At the rVV10 level, a sheet of V2Pt3Se5Te5 [Cm] (2 layers) shows a net spin moment of 0.1 μB/atom.